layered hexagonal (held flat) GaN with Be on 8.33% of the cation sites and Ti on 8.33% of the cation sites, stress-free, one quasi-random Ga40Be4Ti4N48 cell / r2SCAN+rVV10 / average Bader charge per Ga atom: 1.70 e / average Bader charge per Be atom: 1.74 e / average Bader charge per Ti atom: 2.06 e / average Bader charge per N atom: -1.73 e